r2SCAN meta-GGA gives BiInGa2S6 (space group #15) an effective mass of electrons of 0.80 m_0.
r2SCAN meta-GGA predicts that KNaCuF6 (space group #149) has an effective mass of electrons of 42.00 m_0.
r2SCAN meta-GGA gives CsPuNbO6 (space group #74) an effective mass of electrons of 5.40 m_0.
r²SCAN+rVV10 gives CsCaPSe4 (space group #11) an effective mass of electrons of 0.67 m_0.